Simulation summary

With r²SCAN with HSE06 band edges, we obtain for Sb(W) in WSb₂O₆ (P1̄) (atomic position 2i: 0.27, 0.77, -0.0) (remark: further charges may be stable) a (-1/0) CTL above the VBM of 0.55 eV and a (-1/0) CTL below the CBM of 1.89 eV.
Calculations on dilute B(Si) in CoHfSi (Pnma) with r2SCAN (remark: with a chemical potential of -1.59 eV for the replaced atom) yield an impurity solution energy relative to its pure element of -0.34 eV.
With r2SCAN, we obtain for a (110)-oriented TiGeSi surface (Cmcm) (top layer Ti, then Si) an out-of-plane displacement of outer titanium atoms (positive away from the slab centre) of -0.26 Å.
With r2SCAN, we obtain for the (100) surface of NaTl-type LiZn (Fd-3m) (ending in LiZn over LiZn) a mean tensile surface stress (τ11 + τ22)/2 of 0.8 N/m.